Simulation summary

crystal & symmetry & expt. & method & result \\
\hline
Nb₂O₅ & I4₁/amd & Nb2O5 (orthorhombic, Pbam): band gap 3.5 eV & DFT-HSE06 & calculated least direct gap 3.63 eV \\
LaSnSbO6 & P312 & - & DFT-HSE06 & calculated least direct gap 5.25 eV; density 6.17 g/cm³; energy above competing phases -14 meV/atom \\